{"compound": "Ga2Al2NAs2P", "space_group": "Cm", "method": "DFT (LDA)", "remark": "doubtful: it includes the strain energy of another functional's geometry", "mixing energy relative to Ga2Al2NP3 and Ga2Al2NAs3 in the Cm structure [meV/atom]": 20.19}
{"compound": "tetradymite-type Bi2Te2Se", "space_group": "R-3m", "method": "HSEsol", "calculated energy gap [eV]": 0.58, "experiment": "band gap 0.3 eV (n-type)"}
{"compound": "rock-salt LuS(001) surface", "space_group": "Fm-3m", "system": "21.2 Å film", "method": "DFT-PBEsol", "work function Φ [eV]": 2.46}
{"compound": "CoNiSi4", "space_group": "P4/nmm", "system": "Ga(Si) (next to 2 Co, 2 Ni and 6 Si), 1 in 32", "method": "DFT-PBEsol", "substitution energy [eV]": 0.49}
{"compound": "3R-MoSSe", "space_group": "R3m", "system": "Cl substituting for Se, 8.33% Cl", "method": "PBE+D3(BJ)", "cell length a [Å]": 3.206, "cell length c [Å]": 18.40, "average distance from the dopant site to its 3 nearest neighbors [Å]": 2.483, "relative variation of the volume per atom [%]": -0.559}
{"compound": "Ga2Al3P3As2(010) surface", "space_group": "Cm", "system": "3.9 Å film", "method": "DFT-PBEsol", "average nearest-neighbour interatomic distance [Å]": 2.319, "distance between the top and bottom atomic planes of the slab [Å]": 2.642, "shortest interatomic distance d_min [Å]": 2.284}
{"compound": "HgZnTe2(11-20) surface", "space_group": "R3m", "system": "8.9 Å film", "method": "DFT (LDA)", "IP [eV]": 5.18}
{"compound": "B6P", "space_group": "R-3m", "system": "V(B)⁰ (next to 6 B), 28-atom cell, P-rich", "method": "SevenNet-l3i5+D3(BJ) (machine-learned potential)", "defect formation enthalpy ΔH_f [eV]": 2.73}
{"compound": "GeSiC2", "space_group": "P-4m2", "system": "Ga(Ge), 1 in 8", "method": "DFT-PBE", "remark": "doubtful", "net spin magnetic moment per cell [μB]": 0.305, "highest spin moment of any atom [μB]": 0.012}
{"compound": "Hg4Se3S", "space_group": "P-43m", "method": "RPBE+D3", "volume per atom [A^3/atom]": 29.2}
{"compound": "HfZrV2S8", "system": "isolated sheet", "method": "PW91", "work function Φ [eV]": 6.01}
{"compound": "brizziite (NaSbO3)", "system": "(10-11) surface, 18.0 Å film", "method": "PBE0@PBE", "CBM depth below vacuum [eV]": 3.91}
{"compound": "HfZrS2Se2", "space_group": "Pm", "system": "Br substituting for Se (next to 2 Hf and 1 Zr), 1 in 8", "method": "DFT (LDA)", "calculated maximum bandgap in the neighbourhood of the Fermi energy [eV]": 0.517, "calculated HOMO-LUMO energy gap ΔE_HL [eV]": 0.000}
{"compound": "ThCo2As2(100) surface", "space_group": "P4/nmm", "system": "8.3 Å film", "method": "DFT-PBEsol", "work function Φ [eV]": 4.06}
{"compound": "Na4Ag4SeSTe2", "space_group": "I4mm", "method": "HSE06@PBE", "calculated maximum bandgap in the neighbourhood of the Fermi energy [eV]": 0.951, "calculated HOMO-LUMO energy gap ΔE_HL [eV]": 0.951}
{"compound": "Ni3Al2Sb2(010) surface", "space_group": "Cm", "system": "7.9 Å film", "method": "DFT-PBE", "surface energy [J m⁻²]": 1.10}